Task: estimate the r2SCAN+rVV10 result for KInSnCl4 (I4mm).
Answer: electron mass (in the ab plane) 0.32 m_e and electron mass (along c) 18 m_e

Task: estimate the r2SCAN+rVV10 result for BaHgSe2 (Pmc21).
Answer: electron mass (along a) 0.20 m_e, electron mass (along b) 0.51 m_e and electron mass (along c) 0.73 m_e

Q: What does r2SCAN+U+rVV10 give for Mn(BF4)2 (C2/m)?
A: The electron mass (along b) is 13 m_e and the electron mass (at 14° from a) is 49 m_e.

Task: estimate the r²SCAN result for LiCuF5 (C2/c).
Answer: electron mass (along [101]) 0.67 m_e, electron mass (along [10−1]) 2.7 m_e and electron mass (along b) 19 m_e

Task: estimate the r²SCAN result for AuOF (R-3).
Answer: electron mass (in the ab plane) 2.3 m_e and electron mass (along c) 1.7 m_e

Task: estimate the r²SCAN result for BaSrGdSbO6 (P-1).
Answer: electron mass (at 15° from [110]) 0.45 m_e, electron mass (at 15° from [1−10]) 0.48 m_e and electron mass (at 3° from the normal to the ab plane) 0.56 m_e

Q: What does r2SCAN+rVV10 give for PmHICl (R3m)?
A: The electron mass (in the ab plane) is 1.8 m_e and the electron mass (along c) is 1.4 m_e.

Task: estimate the r2SCAN+rVV10 result for CsAgUS3 (Cmcm).
Answer: electron mass (along c) 1.1 m_e and electron mass (along a) 4.4 m_e

Q: What does r2SCAN+U give for LiMnPO4 (Pnma)?
A: The electron mass (along a) is 0.52 m_e, the electron mass (along b) is 0.53 m_e and the electron mass (along c) is 0.61 m_e.

Q: What does r²SCAN give for RbKTl2O2 (Cm)?
A: The electron mass (at 3° from [10−1]) is 0.35 m_e, the electron mass (along b) is 0.50 m_e and the electron mass (at 25° from the normal to the ab plane) is 0.51 m_e.

Q: What does r²SCAN give for SrAl12O19 (P63mc)?
A: The electron mass (in the ab plane) is 0.42 m_e and the electron mass (along c) is 0.55 m_e.

Task: estimate the r²SCAN result for BaCa2F6 (C2/m).
Answer: electron mass (at 2° from a) 0.60 m_e, electron mass (along b) 0.62 m_e and electron mass (at 2° from the normal to the ab plane) 0.64 m_e

Task: estimate the r²SCAN result for Cs2NaGa3F12 (R-3m).
Answer: electron mass (in the ab plane) 0.52 m_e and electron mass (along c) 0.59 m_e

Q: What does r2SCAN+rVV10 give for ScOI (C2/m)?
A: The electron mass (along c) is 0.90 m_e, the electron mass (along b) is 2.1 m_e and the electron mass (normal to the bc plane) is 45 m_e.

Q: What does r2SCAN+rVV10 give for C16H22CuN4O10 (P-1)?
A: The electron mass (along [1−10]) is 49 m_e.

Task: estimate the r2SCAN+rVV10 result for Rb2CuIrCl6 (P-3m1).
Answer: electron mass (in the ab plane) 0.98 m_e and electron mass (along c) 3.6 m_e

Task: estimate the r2SCAN+rVV10 result for C12H9I2N3Pb (Cc).
Answer: electron mass (at 3° from c) 1.2 m_e and electron mass (at 3° from the normal to the bc plane) 7.7 m_e

Q: What does r2SCAN+rVV10 give for K(H2)(SH) (Pmc21)?
A: The electron mass (along a) is 0.82 m_e, the electron mass (along c) is 1.6 m_e and the electron mass (along b) is 6.1 m_e.

Q: What does r2SCAN+U give for Mg3Ti9O20 (P1)?
A: The electron mass (at 29° from the normal to the bc plane) is 3.8 m_e, the electron mass (normal to the ab plane) is 14 m_e and the electron mass (at 22° from b) is 30 m_e.

Q: What does r²SCAN give for Rb5VO4F2 (Amm2)?
A: The electron mass (along b) is 0.66 m_e, the electron mass (along c) is 0.68 m_e and the electron mass (along a) is 0.86 m_e.

Q: What does r2SCAN+U give for Bi25FeO39 (P1)?
A: The electron mass (at 7° from [1−1−1]) is 0.66 m_e, the electron mass (at 15° from [110]) is 0.99 m_e and the electron mass (at 14° from [1−11]) is 1.1 m_e.

Q: What does r2SCAN+U give for HgMnTeO6 (P312)?
A: The electron mass (in the ab plane) is 0.33 m_e and the electron mass (along c) is 0.44 m_e.

Q: What does r²SCAN give for ZrTaO4 (I41md)?
A: The electron mass (in the ab plane) is 1.6 m_e and the electron mass (along c) is 2.0 m_e.

Task: estimate the r2SCAN+rVV10 result for Cs3HClF (P21/m).
Answer: electron mass (along b) 1.8 m_e, electron mass (at 4° from a) 3.2 m_e and electron mass (at 4° from the normal to the ab plane) 12 m_e